Computed values

## 5-layer stack of MoS2 in AbA CaC AbA BcB CaC stacking, atomic planes listed from the bottom, A/B/C for anions and a/b/c for cations
LDA results
remark: not checked against measurements
unit-cell parameter frozen at the single-layer value: 3.120 angstrom
out-of-plane potential difference (top minus bottom, in vacuum): -165.0 mV
perpendicular 2D polarization P_⊥ (positive from bottom to top): -1.461 pC/m

## amorphous Ga-Zn mixed oxide with a molar Ga-to-Zn ratio of 2:1, O atom (neighbours Ga at 1.90 Å (which has 5 O), Ga at 1.91 Å (3 O), Zn at 1.95 Å (4 O); 2.38 Å from the defect) at an O vacancy holding one H (charge -1; as H on metal; the missing O was bonded to 2 Ga and 1 Zn; nearest metals Ga at 1.4 Å, Zn at 1.5 Å, Ga at 2.1 Å, Zn at 3.1 Å and Ga at 3.3 Å)
HSE06 ΔSCF on r²SCAN geometries results
remark: not checked against measurements; a learned potential made the glass; metals trap two of the electrons, and in HSE06 such forms are almost never as stable as charge +1; without the cell's charged background, about 0.2 eV higher per unit of positive charge
ΔE_B(O 1s) with respect to the pristine-film O average: -0.87 eV

## isolated Cr⁰–Co⁰ atom pair, lowest-energy state found, μ > 0 for Co(δ+) polarity
scalar-relativistic r²SCAN results
permanent dipole moment (PDM) at R = 0.5 Å: -1.58 D
permanent dipole moment (PDM) at R = 0.6 Å: -0.59 D
permanent dipole moment (PDM) at R = 0.7 Å: -2.11 D
permanent dipole moment (PDM) at R = 0.8 Å: -1.58 D
permanent dipole moment (PDM) at R = 0.9 Å: -2.09 D
permanent dipole moment (PDM) at R = 1 Å: -2.05 D

## tetragonal hafnium antimonide (HfSb2) in P4/nmm, geometry optimized at the r²SCAN level
PBEsol results
v_F (Fermi-surface average): 6.81 ×10⁵ m/s